First-principles data

ordered W0.5Mo0.5SeTe (P-6m2) / rVV10 / calculated band gap: 0.68 eV
rutile SnO2 / AM05+SOC / calculated band gap: 0.97 eV; vs experimental value: band gap 3.5 eV (rutile)